V3Mn3B2C in No. 189 by DFT-PBE => bulk elastic modulus 297 GPa
UAs in Pm-3m by DFT-r2SCAN => density ρ 11.71 g cm⁻³, energy above the lowest-energy combination of other phases 259 meV per atom, cohesive energy 5.11 eV per atom, density of states at the Fermi level 0.22 per eV per atom; vs lab value: UAs (Fm-3m): cohesive energy 1046 kJ/mol, or 5.421 eV per atom (heats of formation); UAs (NaCl type, Fm-3m): density 10.81 g/cm³